Computed values

Within HSE06 on r2SCAN geometries, an H atom (neighbours Ga at 1.55 Å (which has 3 O); nearest O at 2.73 and 2.80 Å) at interstitial H (charge -1; as H on metal; nearest metals Ga at 1.6 Å, In at 2.9 Å, Zn at 2.9 Å, In at 3.1 Å and Zn at 3.1 Å) in reduced-density amorphous InGaZnO4 (ρ = 4.75 g cm⁻³) (remark: such values missed their lab check, which had only other elements; a learned potential made the glass; the structure isn't a minimum in HSE06; usually not the lowest form at this charge; includes a lasting rearrangement of the glass) is found to have a NQCC C_Q for ²H of 0.080 MHz and an electric field gradient asymmetry parameter of 0.01.